Computed values

With LDA, we obtain for orthorhombic Cd2 Mg1 in Fmmm a N(E) within ~0.4 eV of EF of 0.372 states/eV per atom.

Calculations on a neutral Mg-on-Ru antisite defect in cubic Mg1 Ru2 Ta1 in Fm-3m (pure-element reservoirs, 32-atom supercell) with PBEsol yield an E_f of 1.02 eV.

With r2SCAN, we obtain for the (0 1 0) surface of monoclinic Ge1 La1 Rh1 in C2/m (film thickness 8.8 Å) a surface energy γ of 1.40 J m⁻².

With OFR2, we obtain for monoclinic Mo1 Ta12 W5 in Cm (intermediate pair) (remark: doubtful: it includes the strain energy of another functional's geometry) an E_int of the pair (< 0 for attraction) of -0.004 eV.

Calculations on Nb substituting for Mo (site 2 of 4) in TiMo7 in P4/mmm (1 in 28) with BEEF-vdW yield a substitution energy of -0.10 eV.

With optB88-vdW, we obtain for Bi substituting for Ge in Sc2Ge in P4/nmm (1 in 8) a N(E) within ~0.4 eV of EF of 0.887 states/eV per atom.

With r2SCAN, we obtain for the (0 1 0) surface of orthorhombic Cu1 La2 Sn6 in Amm2 (film thickness 4.5 Å) a work function Φ of 4.29 eV.

With PET-MAD-S 1.6 (machine-learned potential), we obtain for trigonal F6 Li2 Te1 in P-31m a formation energy of -2.62 eV/atom.

Calculations on the (11-20) surface of Mg2SeTe in P3m1 (8.8 Å film) with HISS yield a computed energy band gap of 3.77 eV.

With PET-OMat-S (machine-learned potential), we obtain for Ba replacing Rb (6-fold site) in cubic H6 Rb3 Rh1 in Fm-3m (on 1 of 12 sublattice sites) a substitution energy of 0.52 eV.

Calculations on Cl replacing Se (site 5 of 5) in trigonal S1 Se1 Zr1 in P3m1 (on 1 of 15 sublattice sites) with rVV10 (remark: doubtful: the moment doesn't fit the electron count, so bands are partly filled on this k-mesh) yield a M_tot per cell of 0.519 Bohr magnetons and a largest local magnetic moment (spin contribution) of 0.091 Bohr magnetons.

Calculations on Cd replacing Ag in tetragonal Ag1 Al2 Li1 Se4 in I-42m (on 1 of 5 sublattice sites) with HSE06 yield a computed maximum gap around the Fermi energy of 2.379 eV and a computed highest occupied to lowest unoccupied eigenvalue gap of 0.000 eV.

With HSE06, we obtain for Ti replacing Ta in rhombohedral Bi1 Li2 O6 Ta1 in R3 (on 1 of 4 sublattice sites) (remark: doubtful: the run may have ended in a false, metastable or unconverged electronic or spin state) a computed maximum gap around the Fermi energy of 2.413 eV, a computed highest occupied to lowest unoccupied eigenvalue gap of 0.000 eV and a largest local magnetic moment (spin contribution) of 0.281 Bohr magnetons.

Calculations on Mg replacing Bi in anti-ThCr2Si2-type La2BiO2 (doped with 20% magnesium) with PBEsol yield a N(E) within ~0.4 eV of EF of 0.222 states/eV per atom.

With SevenNet-0 (machine-learned potential), we obtain for orthorhombic Al1 Ga2 Ir6 Zn3 in Cmmm a formation energy of -0.39 eV/atom.

Calculations on Pd replacing Cu in trigonal Au1 Co1 Cu1 Sn3 in P-3m1 (on 1 of 6 sublattice sites) with HSE06 (remark: doubtful: it includes the strain energy of another functional's geometry) yield a substitution energy of -1.11 eV.

With HSE06, we obtain for the (11-20) surface of hexagonal Co1 Ni2 Pd1 in P-6m2 (film thickness 3.8 Å) a N(E) within ~0.2 eV of EF of 0.223 states/eV per atom, a spin polarization ratio near the Fermi energy of -7.54 % and a largest local magnetic moment (spin contribution) of 2.292 Bohr magnetons.

Calculations on rhombohedral Al3 Ga1 Se8 Zn2 in R-3m with PBEsol yield a computed energy band gap of 0.69 eV.

With r2SCAN, we obtain for Zr replacing Ti in tetragonal Al2 Ni4 Sc1 Ti1 in P4/mmm (on 1 of 4 sublattice sites) a cell parameter a of 4.212 Å, a c-axis lattice parameter of 5.971 Å, a mean dopant–neighbour distance over the 8 closest atoms of 2.610 Å and a relative change in mean atomic volume of 1.607 %.

Calculations on Co replacing Cu (site 1 of 2) in enargite-type Cu3SbS4 (on 1 of 12 sublattice sites) with r2SCAN+rVV10 yield a N(E) within ~0.4 eV of EF of 0.420 states/eV per atom.

With HISS, we obtain for a free-standing 2D crystal of Br2 Co1 O3 Sb2 (remark: not the ground state) an ionization energy of 7.41 eV.

Calculations on monoclinic Ge1 S2 Si1 in Cm with r2SCAN+D3(BJ)-ATM (remark: doubtful: it includes the strain energy of another functional's geometry) yield a mixing energy relative to SiS and GeS in the Cmc21 structure of 10.11 meV atom⁻¹.

With GAM, we obtain for the (1 1 0) surface of tetragonal Al5 In1 in P4/mmm (film thickness 10.4 Å) a N(E) within ~0.2 eV of EF of 0.425 states/eV per atom.

Calculations on a neutral N interstitial defect in triclinic C3 Nb2 Y2 in P-1 (simulation box of 35 atoms) with r2SCAN yield a N(E) within ~0.4 eV of EF of 0.389 states/eV per atom.